Simulation summary

Calculations on a freestanding (111)-oriented HfO₂ thin film 6 cation layers thick, cut from the ferroelectric orthorhombic Pca2_1 phase (polar axis c, with 1 × (OH⁻ added on the positive face and H⁺ added on the negative face), doped with 2 N for O and 1 O vacancy per 45 Å² cell, dopants in the outermost cation layer at the polarization's negative face) with r²SCAN+rVV10 (remark: not checked against measurements; includes a lasting rearrangement of the host; sensitive to the arrangement of H) yield a change on doping in the vacuum-level step (polarization's positive face minus polarization's negative face) of -0.33 eV. With rev-vdW-DF2//r²SCAN+rVV10, we obtain for the reaction Y-O-H* + LaCp3 → Y-O-La(C5H5)2* + CpH (next cycle's ligand exchange; following O-H* + YCp3 → O-Y(C5H5)2* + CpH and then O-Y(C5H5)2* + H2O → O-Y(C5H5)(OH)* + CpH and then O-Y(C5H5)(OH)* + H2O → O-Y(OH)2* + CpH; the grafted Y is bonded to three O and one OH of the surface) on α-cristobalite SiO₂(101) with a single-silanol density of 4.9 nm⁻² (1.63 nm² cell) (remark: not checked against measurements; a surface group had already gained or lost an atom, unlike in the equation; the starting fragment isn't quite the equation's) an adsorption energy before reaction (negative if bound) of -1.78 eV, a reaction energy (from the separated reactants to the separated products) of -0.25 eV, a reaction energy (from the separated reactants to the separated products, at the best site found) of -0.78 eV, a reaction energy (from the separated reactants to the adsorbed products, before desorption) of -0.95 eV and a desorption energy of the gaseous product of 0.70 eV.